| formula | space group | functional | average distance from the Ti site to its 14 nearest neighbors [angstrom] |
|---|---|---|---|
| TiPd$_2$CoSi$_4$ | Pm, monoclinic | DFT-r2SCAN | 2.865 |